Simulation summary

Q: What does r²SCAN+rVV10 give for zircon-type NbBO4?
A: The pressure derivative of the average refractive index (dn/dP) is -1.55 10⁻³ per GPa, the largest stress-optical coefficient is 7.81 per TPa, the highest AO figure of merit for longitudinal acoustic waves is 0.84 10⁻¹⁵ s³/kg and the largest Brillouin scattering figure of merit n⁷p²/ρv is 127 10⁻⁹ m² s/kg.

Task: estimate the r2SCAN result for ZnCN2 (space group I-42d).
Answer: pressure derivative of the average refractive index (dn/dP) 7.76 10⁻³ per GPa, largest stress-optical coefficient 16.52 per TPa, highest AO figure of merit for longitudinal acoustic waves 3.07 10⁻¹⁵ s³/kg and largest Brillouin scattering figure of merit n⁷p²/ρv 158.7 10⁻⁹ m² s/kg

Q: What does r²SCAN+rVV10 give for bismuth oxide (Bi2O3) (space group C2/c, #15)?
A: The pressure derivative of the average refractive index (dn/dP) is 46.08 10⁻³ per GPa, the largest stress-optical coefficient is 46.3 per TPa, the highest AO figure of merit for longitudinal acoustic waves is 127.10 10⁻¹⁵ s³/kg and the largest Brillouin scattering figure of merit n⁷p²/ρv is 1029.9 10⁻⁹ m² s/kg.

Q: What does r²SCAN+rVV10 give for BaPbV2O7 (space group P21)?
A: The pressure derivative of the average refractive index (dn/dP) is 14.85 10⁻³ per GPa, the largest stress-optical coefficient is 11.2 per TPa, the highest AO figure of merit for longitudinal acoustic waves is 15.07 10⁻¹⁵ s³/kg and the largest Brillouin scattering figure of merit n⁷p²/ρv is 418 10⁻⁹ m² s/kg.

Task: estimate the PBEsol result for BeZn3B6O13 (space group R3m, #160).
Answer: pressure derivative of the average refractive index (dn/dP) 0.09 10⁻³ per GPa, largest stress-optical coefficient 3.31 per TPa, highest AO figure of merit for longitudinal acoustic waves 0.13 10⁻¹⁵ s³/kg and largest Brillouin scattering figure of merit n⁷p²/ρv 11.4 10⁻⁹ m² s/kg

Task: estimate the r²SCAN+rVV10 result for ZnBi3PbLi3Cl16 (space group P-4, #81).
Answer: pressure derivative of the average refractive index (dn/dP) 12.57 10⁻³ per GPa, largest stress-optical coefficient 47.4 per TPa, highest AO figure of merit for longitudinal acoustic waves 12.22 10⁻¹⁵ s³/kg and largest Brillouin scattering figure of merit n⁷p²/ρv 291.4 10⁻⁹ m² s/kg

Q: What does r²SCAN+rVV10 give for barium lead tungsten oxide (BaPbW2O8) (space group I-4, #82)?
A: The pressure derivative of the average refractive index (dn/dP) is 10.92 10⁻³ per GPa, the largest stress-optical coefficient is 9.96 per TPa, the highest AO figure of merit for longitudinal acoustic waves is 9.98 10⁻¹⁵ s³/kg and the largest Brillouin scattering figure of merit n⁷p²/ρv is 233 10⁻⁹ m² s/kg.

Q: What does r²SCAN+rVV10 give for NbNaSiO5 (space group P21/c, #14)?
A: The pressure derivative of the average refractive index (dn/dP) is 4.80 10⁻³ per GPa, the largest stress-optical coefficient is 10.31 per TPa, the highest AO figure of merit for longitudinal acoustic waves is 18.23 10⁻¹⁵ s³/kg and the largest Brillouin scattering figure of merit n⁷p²/ρv is 516 10⁻⁹ m² s/kg.

Q: What does r2SCAN give for radium scandium oxide (RaSc2O4) (space group Pnma, #62)?
A: The pressure derivative of the average refractive index (dn/dP) is 1.84 10⁻³ per GPa, the largest stress-optical coefficient is 1.27 per TPa, the highest AO figure of merit for longitudinal acoustic waves is 0.74 10⁻¹⁵ s³/kg and the largest Brillouin scattering figure of merit n⁷p²/ρv is 46.9 10⁻⁹ m² s/kg.

Task: estimate the r²SCAN+rVV10 result for thallium tungsten oxide (Tl4WO5) (space group I4, #79).
Answer: pressure derivative of the average refractive index (dn/dP) 37.11 10⁻³ per GPa, largest stress-optical coefficient 18.23 per TPa, highest AO figure of merit for longitudinal acoustic waves 163.90 10⁻¹⁵ s³/kg and largest Brillouin scattering figure of merit n⁷p²/ρv 1838.3 10⁻⁹ m² s/kg

Q: What does r²SCAN+rVV10 give for stibiocolumbite (NbSbO4)?
A: The pressure derivative of the average refractive index (dn/dP) is 13.68 10⁻³ per GPa, the largest stress-optical coefficient is 14.61 per TPa, the highest AO figure of merit for longitudinal acoustic waves is 21.57 10⁻¹⁵ s³/kg and the largest Brillouin scattering figure of merit n⁷p²/ρv is 1140 10⁻⁹ m² s/kg.

Q: What does r²SCAN+rVV10 give for ZnHgCuAgI6 (space group C2, #5)?
A: The pressure derivative of the average refractive index (dn/dP) is 51.23 10⁻³ per GPa, the largest stress-optical coefficient is 70.2 per TPa, the highest AO figure of merit for longitudinal acoustic waves is 193.25 10⁻¹⁵ s³/kg and the largest Brillouin scattering figure of merit n⁷p²/ρv is 2285.6 10⁻⁹ m² s/kg.

Q: What does r²SCAN+rVV10 give for ZrTe2O6 (space group Pa-3, #205)?
A: The pressure derivative of the average refractive index (dn/dP) is 24.48 10⁻³ per GPa, the largest stress-optical coefficient is 15.2 per TPa, the highest AO figure of merit for longitudinal acoustic waves is 26.45 10⁻¹⁵ s³/kg and the largest Brillouin scattering figure of merit n⁷p²/ρv is 641.1 10⁻⁹ m² s/kg.